DFT results

pilsenite (Bi4Te3) (R-3m), Ag substituting for Bi (6-fold site), 1 in 16 by r2SCAN -> substitution energy 0.65 eV
Na2Li2CaBi2 (R-3m), P substituting for Bi, 1 in 8 by HSE06 -> substitution energy 0.04 eV